Simulation summary

compound; space group; system; method; electron band mass [mₑ]
C₆H₄ClNO₂; P1, no. 1; at 2 GPa; LDA; 3.40